{"formula": "GaInS₂", "sg": "P6₃mc", "xc": "DD-RSH-CAM with spin-orbit coupling", "offset of the lowest direct gap above the band gap calculated with DD-RSH-CAM [eV]": 0.00}
{"formula": "Ag₃Al₂ITe₄", "sg": "I-4m2", "xc": "DD-RSH-CAM with spin-orbit coupling", "offset of the lowest direct gap above the band gap calculated with DD-RSH-CAM [eV]": 0.00}
{"formula": "Tl3SbSe3", "sg": "R3m", "xc": "DD-RSH-CAM with spin-orbit coupling", "offset of the lowest direct gap above the band gap calculated with DD-RSH-CAM [eV]": 0.06}
{"formula": "LiAcTeF2", "sg": "R3m", "xc": "DD-RSH-CAM with spin-orbit coupling", "offset of the lowest direct gap above the band gap calculated with DD-RSH-CAM [eV]": 0.05}